## one adsorbed P atom on an Zr(0001) substrate
transition-state theory on RPBE with PBEsol's prefactor results
remark: the same calculation in r2SCAN+rVV10 missed its lab check on barriers; the program warned about an electronic state; the slab's magnetism may be an artefact; only a scale, as the barrier is under 3 kT
adatom hop rate per path along the easy diffusion direction at 400 °C: 4.8e+11 s⁻¹

## (101) surface of α-cristobalite SiO2 with 4.9 Q³ silanols/nm², band of the umbrella of CH3 bonded to Ga (2 modes per cell) at the reacting site after the step O-SiMe3* + GaMe3 → O-GaMe2* + SiMe4 (earlier: SiMe3(NMe2) binds at O-H and loses NMe2 as HNMe2), in-plane cell area of 1.6 nm²
r²SCAN+rVV10 results
remark: not checked against measurements; the product may have lower forms
infrared intensity per cell for polarization perpendicular to the surface: 5.0 km/mol

## cubic BN (F-43m) containing 1.3×10²¹ cm⁻³ substitutional C on N sites (1.56% site fraction), ordered neutral dopants, r2SCAN lattice parameters of the pristine host, site symmetry 3m, spin-orbit coupling neglected
LAK on r²SCAN geometries results
remark: not checked against measurements; another form is close in energy, and other methods may prefer it; other states lie between the host-like edges
calculated doping-induced band gap change between the host-like band edges: -0.058 eV

## Co in P63/mmc, (0 1 -1 10) surface, unreconstructed, vicinal to (0001)
PBEsol results
remark: not checked against measurements
surface energy: 2.77 J/m2

## β-Ga2O3 in C2/m, Al on Ga's site next to Zn on Ga's site, charge +1, spin 1, on the Ga site with 4 O at a mean 1.84 Å and the Ga site with 6 O at a mean 2.00 Å, about C1 symmetry, nucleus: O with 2 Ga at 1.91 to 2.02 Å and 1 Zn at 2.00 Å, 3.13 Å from the atom with the most spin
PBEsol on HSE06 geometries results
Fermi contact hyperfine coupling a_iso of ¹⁷O: -19.3 MHz
¹⁷O anisotropic HFCC A_aniso (A∥ = A_iso + 2A_aniso): -40.2 MHz
¹⁷O nuclear quadrupole coupling e²Qq/h: -4.97 MHz
Voronoi atomic spin population ρ: 0.520 electrons

## the reaction SiH2Cl2* → SiHCl2* + H* on Ni/Si-terminated NiSi(111) precovered with 6.9 Cl per nm², 1.16 nm² cell
r²SCAN+rVV10//rev-vdW-DF2 results
remark: the same calculation in rev-vdW-DF2 missed its lab check on clean surfaces' barriers; the layer rearranges into a higher form than its reference, and a lower one may exist
reverse barrier referenced to the products adsorbed separately: 0.69 eV

## 2H-WS2 (P63/mmc) substitutionally doped with vanadium to 5.7×10²⁰ cm⁻³ (3.12% of the tungsten sites), layered bulk crystal, periodic neutral dopants, pristine r2SCAN+rVV10 cell, no SOC
TASK on r²SCAN+rVV10 geometries results
remark: the same calculation in HSE06 missed its lab check
m_opt,c of the pristine host under rigid-band hole doping to the same carrier concentration: 0.914 mₑ
optical mass for E ⊥ c in the rigid-band model of the undoped crystal at matched hole density: 0.675 mₑ

## one adsorbed Sb atom on an Ir(111) substrate
r²SCAN+rVV10 results
remark: not checked against measurements
adatom binding energy relative to the free atom (negative = bound): -4.819 eV

## periclase (MgO), pair made of a Mg vacancy and B substituting for Mg, charge -1, Cs symmetry, atom: the defect's B, with 3 O and 2 Mg as neighbours
r2SCAN results
Einstein wavenumber ν̃_E in the stiffest direction with the remaining atoms held fixed: 1108 cm^-1
second-highest vibrational wavenumber from the single-atom partial Hessian (all other atoms frozen): 890 cm^-1
Einstein wavenumber along the softest principal axis (all other atoms fixed): 622 cm^-1

## amorphous phase of In2O3, reaction In-O + CH3OH → In-OCH3 + H-O of one molecule with one In-O bond, one typical site with d(In–O) = 2.16 Å, CN(attacked In) = 6 O, CN(leaving O) = 4 In, ∠In–O–In = 100°, 110° and 127° to this bond
PBE0-D3(BJ) on r²SCAN+rVV10 geometries results
remark: a learned potential made the glass; the molecule falls apart with no barrier
calculated zone-centre energy gap of the cell at the product geometry: 3.05 eV

## a-Ga-Zn-O (cation ratio Ga:Zn = 1:1), O atom (bonded to 1 Ga and 2 Zn; to 2 Ga and 1 Zn without the defect; 2.79 Å from the defect) at interstitial H (charge -1; as H on metal; nearest metals Ga at 1.6 Å, Ga at 2.5 Å, Zn at 2.7 Å, Ga at 2.8 Å and Zn at 3.0 Å)
r2SCAN results
remark: not checked against measurements; a learned potential made the glass; usually not the lowest form at this charge; includes a lasting rearrangement of the glass; without the cell's charged background, about 0.2 eV higher per unit of positive charge; with the core hole its sign may differ
initial-state oxygen 1s core-electron binding energy minus its mean value in the film without defects: -0.63 eV
initial-state contribution to the O 1s binding energy shift, referenced to the same atom with no defect present: -0.43 eV

## amorphous 3:1:1 indium-gallium-zinc oxide, In atom (bonded to 5 O; to 6 O without the defect; 2.56 Å from the defect) at an O vacancy holding two H (charge 0; as two H on metals; the missing O was bonded to 4 In; nearest metals In at 2.1 Å, In at 2.2 Å, In at 2.4 Å, In at 2.6 Å and In at 3.8 Å)
r2SCAN results
remark: such values missed their lab check, which had only other elements; a learned potential made the glass; the structure isn't a minimum in HSE06
¹¹⁵In quadrupolar coupling constant C_Q: -191 MHz
quadrupolar asymmetry parameter η_Q: 0.67

## amorphous 3:2:1 indium-gallium-zinc oxide, In atom (neighbours O at 2.14, 2.14, 2.15, 2.18 and 2.22 Å; nearest metal Ga at 3.03 Å; 2.02 Å from the defect) at an O vacancy (charge +2; the missing O was bonded to 3 In; nearest metals In at 2.0 Å, In at 2.3 Å, In at 2.4 Å, Ga at 3.1 Å and Ga at 3.4 Å)
LAK on r²SCAN geometries results
remark: such values missed their lab check, which had only other elements; a learned potential made the glass
¹¹⁵In quadrupolar coupling constant C_Q: 228 MHz
quadrupolar asymmetry parameter η_Q: 0.50

## RhSi in P213, #198, B20 structure, (001)[010] slip system sheared, remaining stresses relaxed
r2SCAN results
strain along the plane normal under 15.7% shear: 2.4 %
strain along the plane normal under 17.5% shear: 2.9 %
strain along the plane normal under 21% shear: 4.3 %

## freestanding HfO2 membrane with (101) faces and 6 cation layers, derived from the tetragonal P42/nmc polymorph, indexed on a 3.6 × 3.6 × 5.2 Å cell, with 2 H2O taken up on each face, doped with 2 Al for Hf and 1 O vacancy per 45 Å² cell, dopants in the second cation layer at the face with the lower vacuum level before doping
one-shot HSE06 on r²SCAN+rVV10 orbitals and geometries results
remark: not checked against measurements; includes the doped film's leaving its phase
solution energy relative to corundum and monoclinic HfO2: 0.502 eV per Al

## a shorted capacitor of wurtzite Al0.67Sc0.33N (0001) between Pt(111) electrodes, 8 cation planes thick, ordered alloy with zigzag chains of the rarer cation, fcc Pt strained to fit the film, abrupt single-domain model, with Al in place of the metal of the electrode's first plane at its top interface, at the bottom electrode
r²SCAN+rVV10 results
remark: this method missed its lab check; an electrode reconstructed; includes any change in the interface's bonding
electron barrier change ΔΦ_n upon polarization switching (away from the electrode minus toward it): -0.43 eV
effective screening length of the electrodes: -0.018 Å

## LiTaO3 in R3c, #161, (01-12) face, LiNbO3 structure type, 18.7 Å relaxed slab, surface cell 1×1, cleavage spacing 1.03 Å, Li/O terminated faces, at the O-terminated surface the O atom lying 0.85 Å below the outermost atom
r2SCAN results
remark: may depend on the slab's thickness
outward displacement from the ideal bulk position: 0.30 Å
lateral displacement relative to the bulk-terminated position: 0.26 Å
partial charge from Bader analysis: -1.27 e
closest O-Ta contact: 1.956 Å

## carbon in place of silicon close to where SiO2 meets the polar surfaces of the 4H polytype of SiC, 1.3 Å inside the a-SiO2 layer, measured from interface 2 with the C-face (000-1) of 4H-SiC, site bonded to 4 O atoms
HSE06 results
remark: one site in one model; includes a wider rearrangement of the stack; involves a charge that breaks a bond of the interface's own; this method missed its lab check
effective Hubbard correlation energy U of the defect at charge -1: -0.23 eV

## Ta4N3 in I4/mmm, #139, Zn substituting for Ta, ordered-vacancy NaCl-type structure, most stable of the symmetry-inequivalent sites
r2SCAN results
partial charge on zinc from Bader analysis: 0.60 e
atomic magnetic moment of zinc: 0 μ_B
relaxation volume: -0.4 Å³
closest Zn-N contact: 2.26 Å
closest Zn-Ta contact: 2.72 Å

## Ta5N6 in P63/mcm, #193, interstitial Ni
optB86b-vdW on r²SCAN geometries results
remark: not checked against measurements
Ni defect formation energy (reference: elemental bulk Ni): 2.28 eV

## the fourth transition state in the aqueous cleavage of the Si-N bond of SiF3-N(SiH3)2 (a cluster model of silicon nitride) by H3PO4, 2 further explicit waters, etchant at 1 mol/L, associative path; at this point: Si-O forms
B3LYP-D4/C-PCM results
d(Si–N) for the bond to the leaving group: 1.915 Å
absolute value of the imaginary frequency: 65 cm^-1
forming Si–O bond distance: 2.738 Å
attack angle relative to the bond to the leaving group: 69 degrees

## alpha-AlF3(11-20), ligand transfer F* + Hhfac → hfac* + HF, which hands hfac to a top Al atom (originally bonded to 5 F), surface area of 1.39 nm² per cell
transition-state theory on rev-vdW-DF2//r²SCAN+rVV10 results
remark: r2SCAN+rVV10 missed its lab check on barriers
log10 of the rate constant (s⁻¹) from the adsorbed state at 150 °C: -2.1
log10 of the rate constant (s⁻¹) from the adsorbed state at 250 °C: 0.9
log10 of the rate constant (s⁻¹) from the adsorbed state at 350 °C: 3.0

## cubic Y2O3 in Ia-3, interstitial H next to interstitial O, charge +1, C1 symmetry, local vibrational mode: the 4th highest of 4, a bend or wag of H across its bond to O
r2SCAN results
remark: the structure may be metastable in r2SCAN
harmonic wavenumber shift Δν for ¹⁸O-for-¹⁶O substitution at one oxygen atom 0.99 Å from the defect's hydrogen: -1.4 cm^-1

## SiBr4 precursor or reactant on an unpassivated cubic TaN (100) surface, distorted, molecularly adsorbed at 0.65 per nm²
r²SCAN+rVV10 results
remark: this method missed its lab check; partly dissociated, with a bond stretched by over 18%; the thin slab distorts; the surface is metastable, as it has a lower form; at best metastable, as a reacted form is lower in r2SCAN+rVV10
adsorption energy E_ads (negative = exothermic): -4.74 eV